Co₅C₈ in F4̄3m, no. 216 was studied in GGA-PBEsol (remark: doubtful), where its density of states within about 0.4 eV of the Fermi energy equals 0.584 states/eV per atom and its spin polarisation in the vicinity of the Fermi level equals -1.03 %.
Within SCAN, In₂PAs in P4̄m2, no. 115 is found to have a mean atomic volume of 27 Å^3/atom.
Within rev-vdW-DF2, AgGaO2 in R3m is found to have an average electron speed at the Fermi level of 1.293 10⁵ m/s.
Within GGA-PBEsol, L10 PtNi (remark: without LO-TO splitting) is found to have a top zone-centre optical mode of 258 cm-1.